DFT results

- CdInGaTe4 in P222: r2SCAN hole effective mass (harmonic mean over directions) 0.269 m_e
- SbAlO3 in #99, at 0.5 GPa: rev-vdW-DF2 hole effective mass (harmonic mean over directions) 0.444 m_e
- ZnCdMgS3 in #156: PBEsol+D3 hole effective mass (harmonic mean over directions) 0.480 m_e
- Al3InO6 in #8: PBE hole effective mass (harmonic mean over directions) 2.857 m_e
- NbTaNa2O6 in #148, -1% uniaxial strain along [0001]: r2SCAN+rVV10 (remark: doubtful) hole effective mass (harmonic mean over directions) 3.344 m_e
- Hf2SnBaO6 in #25, +1.6% biaxial strain in the (001) plane: PBEsol (remark: doubtful) hole effective mass (harmonic mean over directions) 1.260 m_e
- Cs2LiBiBr6 in Fm-3m, +1% uniaxial strain along [111]: PBEsol hole effective mass (harmonic mean over directions) 1.446 m_e, E_strain 0.234 meV/atom, uniaxial stress (+ tensile, − compressive) 0.242 GPa
- AlScO3 in #155: LDA (remark: doubtful) hole effective mass (harmonic mean over directions) 1.711 m_e
- Bi2Te3 in #166: PBE+D3(BJ) (remark: doubtful: the gap is so narrow that the bands may be inverted) hole effective mass (harmonic mean over directions) 0.062 m_e; vs experiment: hole mass = 0.21 m_e (300 K)
- K4HgP2 in R-3m: r2SCAN (remark: doubtful) hole effective mass (harmonic mean over directions) 2.407 m_e
- CaPbO2 in Pmma: r2SCAN hole effective mass (harmonic mean over directions) 0.356 m_e
- Re2Se3S, 2D slab: PBEsol hole effective mass (harmonic mean over directions) 1.374 m_e